DFT results

At the r2SCAN level, LaNiPdSi2 [No. 119] shows an imaginary dielectric function ε2 (interband only) at 0.5 eV of 55, an imaginary dielectric function ε2 (interband only) at 0.75 eV of 35, an imaginary dielectric function ε2 (interband only) at 1 eV of 22, an imaginary dielectric function ε2 (interband only) at 1.25 eV of 14, an imaginary dielectric function ε2 (interband only) at 1.5 eV of 11 and an imaginary dielectric function ε2 (interband only) at 2 eV of 9.5. At the r2SCAN+rVV10 level, LaYGeSe [No. 160] shows an imaginary dielectric function ε2 (interband only) at 3 eV of 8.9 and an imaginary dielectric function ε2 (interband only) at 5 eV of 7.4. At the r2SCAN+rVV10 level, Bi [No. 59] shows an imaginary dielectric function ε2 (interband only) at 3 eV of 5.3 and an imaginary dielectric function ε2 (interband only) at 5 eV of 2.3. At the r2SCAN level, Ba3Pt4In2 [C2/m] shows an imaginary dielectric function ε2 (interband only) at 0.5 eV of 53, an imaginary dielectric function ε2 (interband only) at 0.75 eV of 38, an imaginary dielectric function ε2 (interband only) at 1 eV of 24, an imaginary dielectric function ε2 (interband only) at 1.25 eV of 18, an imaginary dielectric function ε2 (interband only) at 1.5 eV of 16 and an imaginary dielectric function ε2 (interband only) at 2 eV of 13. According to r2SCAN, WPd6Ga [No. 123] has an imaginary dielectric function ε2 (interband only) at 0.5 eV of 34, an imaginary dielectric function ε2 (interband only) at 0.75 eV of 33, an imaginary dielectric function ε2 (interband only) at 1 eV of 48, an imaginary dielectric function ε2 (interband only) at 1.25 eV of 50, an imaginary dielectric function ε2 (interband only) at 1.5 eV of 39 and an imaginary dielectric function ε2 (interband only) at 2 eV of 37. According to r2SCAN, DyCoSi2 [No. 63] has an imaginary dielectric function ε2 (interband only) at 3 eV of 12 and an imaginary dielectric function ε2 (interband only) at 5 eV of 9.6. At the r2SCAN level, Ba2Pt2In3Sn [No. 8] shows an imaginary dielectric function ε2 (interband only) at 0.5 eV of 54, an imaginary dielectric function ε2 (interband only) at 0.75 eV of 36, an imaginary dielectric function ε2 (interband only) at 1 eV of 24, an imaginary dielectric function ε2 (interband only) at 1.25 eV of 20, an imaginary dielectric function ε2 (interband only) at 1.5 eV of 19 and an imaginary dielectric function ε2 (interband only) at 2 eV of 14. According to r2SCAN, Ag6ZnGa8 [No. 148] has an imaginary dielectric function ε2 (interband only) at 3 eV of 11 and an imaginary dielectric function ε2 (interband only) at 5 eV of 3.3. At the r2SCAN level, V6AlSn [Pm-3] shows an imaginary dielectric function ε2 (interband only) at 0.5 eV of 60, an imaginary dielectric function ε2 (interband only) at 0.75 eV of 50, an imaginary dielectric function ε2 (interband only) at 1 eV of 41, an imaginary dielectric function ε2 (interband only) at 1.25 eV of 34, an imaginary dielectric function ε2 (interband only) at 1.5 eV of 27 and an imaginary dielectric function ε2 (interband only) at 2 eV of 27. According to r2SCAN+rVV10, Ca6Sn2NS [Fm-3m] has an imaginary dielectric function ε2 (interband only) at 3 eV of 10 and an imaginary dielectric function ε2 (interband only) at 5 eV of 4.1. At the r2SCAN+U level, Sr3NiFe2O9 [No. 164] shows an imaginary dielectric function ε2 (interband only) at 3 eV of 9.1 and an imaginary dielectric function ε2 (interband only) at 5 eV of 0.93. According to r2SCAN, RhPt2Cu8 [No. 12] has an imaginary dielectric function ε2 (interband only) at 0.5 eV of 68, an imaginary dielectric function ε2 (interband only) at 0.75 eV of 55, an imaginary dielectric function ε2 (interband only) at 1 eV of 51, an imaginary dielectric function ε2 (interband only) at 1.25 eV of 41, an imaginary dielectric function ε2 (interband only) at 1.5 eV of 35 and an imaginary dielectric function ε2 (interband only) at 2 eV of 20.